Q: What does a mean-field microkinetic model on optB88-vdW//rev-vdW-DF2 (worse than guessing on published processes) give for AB-type thermal ALD of PtSi (A = Pt(CH2CHCH2)2, B = Si3H8) on Si-terminated PtSi(011) (cell axes b < a < c) (doses: 10 Pa for 2 s then 100 Pa for 10 s, with 5 s purges) (remark: this model missed its lab check; growth from the precursor alone may be false; the model has no sink for the precursor's carbon, so any that stays limits growth; saturation is unsure, as dense layers rebuild the surface; no growth of PtSi, with solid C favoured; that may be false, as this functional puts deposition too far uphill; a gap in growth may be false, as a full layer can jam in the model)?
A: The net growth per cycle of platinum at a deposition temperature of 300 °C is 0.00 atoms/nm² and the net growth per cycle of silicon at a deposition temperature of 300 °C is 0.00 atoms/nm².